Simulation summary

| formula | symmetry | method | net spin moment [μB per atom] |
|---|---|---|---|
| Y6Tl2N | Fm-3m | r2SCAN | 0.0 |
| BiRu2O6 | P-31m | r2SCAN | 0.0 |
| BaAl$_3$Si | I4mm | r2SCAN | 0.0 |
| BeZnSi$_2$P$_4$ | I$\bar{4}$2m | HSE06 | 0.0 |
| HgBeSe$_2$ | I$\bar{4}$2d | r2SCAN | 0.0 |
| AlB2-type CrB$_2$ | - | r2SCAN | 0.0 |
| ScWO$_4$ | Cmmm | r2SCAN+U | 0.0 |
| Ag$_2$ZnSnTe$_3$Se | Cm | r2SCAN+rVV10 | 0.0 |